Calculated properties

Zr(CH3C(CH2)CH3)Br3 adsorbed on Al-terminated D023-ZrAl3(110); rev-vdW-DF2; minimum adsorbate–surface Zr–Al distance 2.88 Å; nearest-neighbor distance from adsorbate Zr to surface Zr 3.01 Å; minimum adsorbate–surface Br–Al distance 2.57 Å; minimum adsorbate–surface C–Al distance 2.09 Å; r_max(Zr–Br), adsorbate-internal bonds 2.72 Å; Zr–C bond length in the adsorbate 2.57 Å